| compound | symmetry | case | functional | gold quadrupole splitting Δ [mm/s] | electric field gradient V$_{zz}$ at Au [×10²¹ V/m²] | asymmetry parameter η of the Au EFG tensor |
|---|---|---|---|---|---|---|
| Ti$_{5}$Rh$_{6}$Au | Immm, #71 | 197Au Mössbauer resonance | r2SCAN | -0.50 | -4.41 | 0.63 |